{"compound": "GaMe3 adsorbed on bare Si(100), with buckled dimers (p(2×2))", "system": "coverage 0.85 per nm², reacted: split into GaC2H6 (on Si) and CH3 (on Si), 1 Ga-C bond opened", "method": "rev-vdW-DF2//r²SCAN+rVV10", "remark": "the same calculation in r2SCAN+rVV10 missed its lab check; other products may be lower", "reactive adsorption energy relative to the gas-phase molecule (negative = exothermic) [eV]": -2.67}
{"compound": "1,3-dimethylimidazol-2-ylidene adsorbed on amorphous SiO2 with 2.1 OSiMe3 and 2.1 OH per nm²", "system": "coverage 0.69 per nm², reacted: C5H9N2 (with H from the surface, unbound)", "method": "ωB97M-V//r²SCAN+rVV10", "remark": "not checked against measurements; one small patch, and a learned potential made the glass; the surface is metastable, as it has a lower form; other products may be lower", "reactive adsorption energy relative to the gas-phase molecule (negative = exothermic) [eV]": -1.61}